First-principles data

With HISS, we obtain for TaW₃Mo₃Al (No. 146) a DOS within ~0.2 eV of EF of 0.676 states/eV per atom.
Calculations on Sr₂SnO₂Se₂ (No. 12) with r2SCAN+D3(BJ)-ATM yield a computed E_gap of 2.3 eV.
With mBJ, we obtain for ordered Mg₀.₂₅Hg₀.₇₅S₀.₅Te₀.₅ (No. 38) a computed lowest direct bandgap of 0.592 eV.
Calculations on LaAg₂InO₄ (No. 164) with rev-vdW-DF2 yield a formation enthalpy of -1.7 eV atom⁻¹.
Calculations on GeSi5N8 (F-43m) (-1.6% uniaxial strain along [111]) with RS-DDH yield a computed lowest direct bandgap of 4.970 eV.
Calculations on SiSeS (P2/m) with rVV10 (remark: without LO-TO splitting) yield a highest phonon wavenumber at q = 0 (without LO–TO splitting) of 489 1/cm.
With DFT-PBEsol, we obtain for AlGa₂B₆ (No. 166) a DOS within ~0.4 eV of EF of 0.142 states/eV per atom, a G_Hill of 76.76 GPa, an aggregate Young's modulus Y (VRH) of 200.7 GPa, an excess enthalpy over a mechanical mixture of P6/mmm AlB₂ and P6/mmm GaB₂ of 11.07 meV per atom and a ν (Hill average) of 0.307.
Calculations on Cu₂ZnSiS₂Te₂ (No. 42) with DFT-r2SCAN yield a volume per atom of 22 A^3/atom.
Calculations on RbPbSbBr₂Cl₄ (No. 5) with DFT-HSE06 yield a volume per atom of 38 A^3/atom.
With DFT-PBEsol, we obtain for BaGa₂O₄ (No. 5) a formation enthalpy of -2.3 eV atom⁻¹.
With DFT-r2SCAN, we obtain for In₂SnBi₂ (No. 12) ((100) biaxial strain, ε = +0.5%) a largest Sn–ligand distance in the first coordination shell of 3.868 angstrom and a perpendicular strain ε⊥ along the (100) normal of -0.556 %.
With MS-PBEl, we obtain for Ni2In (Fd-3m) a DOS within ~0.2 eV of EF of 1.187 states/eV per atom.
Calculations on NbCoGa₂ (No. 123) (under uniaxial strain of -3% in the [100] direction) with DFT-PBEsol (remark: without LO-TO splitting) yield a highest phonon wavenumber at q = 0 (without LO–TO splitting) of 258 1/cm.
With optB88-vdW, we obtain for MgZnSe2 (R3m) a hole eff. mass (directional harmonic avg.) of 0.315 m_0.
With DFT-r2SCAN, we obtain for β-cristobalite SiO₂ (No. 122) a highest Gamma-point phonon wavenumber of the calculated cell of 1138 1/cm.
Calculations on K₂NaTaO₈ (No. 121) with optB88-vdW+U yield a volume per atom of 14 A^3/atom.
With MS-B86bl, we obtain for VPd₂Pt (No. 123) a formation enthalpy of -0.4 eV atom⁻¹.
Calculations on BeMn₃Se₄ (No. 160) with DFT-HSE06 (remark: not the ground state) yield a magnetization M of 1.9 Bohr magnetons per atom.
Calculations on GaAl₂P₃ (No. 20) with PET-OMat-S (machine-learned potential) yield a volume per atom of 21 A^3/atom.
With DD-r2SCANH, we obtain for ordered Na₀.₅Li₀.₅InSe₂ (No. 82) a computed lowest direct bandgap of 3.119 eV.
With PET-OMat-S (machine-learned potential), we obtain for LaInO₃ (No. 194) ((0001) biaxial strain, ε = +2.4%) an E_strained − E_unstrained of 8.633 meV per atom and an avg. in-plane stress (+ = tension) of 3.483 GPa.
Calculations on HfNi5 (Cmmm) (+3% biaxial strain in the (100) plane, other dimensions held) with DFT-PBEsol yield a lowest q = 0 optical phonon frequency ν_opt (minus sign if imaginary) of 120.6 1/cm.
With SevenNet-0 (machine-learned potential), we obtain for LaBiRuAlO₆ (No. 146) (pressurized to 3 GPa) (remark: without LO-TO splitting) a highest phonon wavenumber at q = 0 (without LO–TO splitting) of 682 1/cm.
With DFT-r2SCAN, we obtain for ordered V₂Ge₀.₅Si₀.₅N (No. 187) a 300 K lattice-scattering resistivity in the basal plane of 48.74 μΩ-cm, an e-ph resistivity at 300 K (I ∥ c) of 75.54 μΩ-cm, an electron-phonon interaction constant lambda of 1.129 and a conduction-electron mean free path at 300 K of 1.773 nm.